Al2PAs (Pmn21); DFT-LDA; cell length a 3.919 angstrom; lattice parameter b 7.841 angstrom; unit cell dimension c 5.540 angstrom; theoretical density 3.118 g cm⁻³; average nearest-neighbor distance 2.377 angstrom
CsRbClI (P4mm), -2.4% biaxial strain in the (001) plane; GGA-PBEsol; cell length a 4.871 angstrom; unit cell dimension c 7.688 angstrom; theoretical density 3.466 g cm⁻³; average nearest-neighbor distance 3.324 angstrom; smallest first-neighbour distance of rubidium 3.182 angstrom; distance from Rb to its farthest first-shell neighbor 3.476 angstrom
Sr2TiNbO6 (P4/mmm), +0.5% biaxial strain in the (001) plane; GGA-PBEsol; cell length a 3.983 angstrom; unit cell dimension c 7.897 angstrom; theoretical density 5.461 g cm⁻³; average nearest-neighbor distance 2.128 angstrom; smallest first-neighbour distance of oxygen 1.961 angstrom; distance from O to its farthest first-shell neighbor 1.991 angstrom
Hf3Zr3O2 (C2), +2% biaxial strain in the (001) plane; GGA-PBEsol; cell length a 9.796 angstrom; lattice parameter b 5.658 angstrom; unit cell dimension c 5.044 angstrom; theoretical density 9.991 g cm⁻³; average nearest-neighbor distance 2.245 angstrom; distance from O to its farthest first-shell neighbor 2.279 angstrom